Computed values

At the ωB97M-V//ωB97X-D3(BJ) level, gaseous SnMe3(Me-amd) (name: (N,N'-dimethylacetamidinato)trimethyltin) (remark: the ion is at best metastable) shows a fraction of the rearranged anion's excess-electron orbital lying outside the occupied free-atom shells of 5 % and an excess-electron orbital RMS radius, rearranged anion of 2.4 Å.

At the ωB97M-V//ωB97X-D3(BJ) level, gaseous [AlMe2Cl]2 (name: chlorodimethylaluminium dimer) shows a fraction of the rearranged anion's excess-electron orbital lying outside the occupied free-atom shells of 11 % and an excess-electron orbital RMS radius, rearranged anion of 2.2 Å.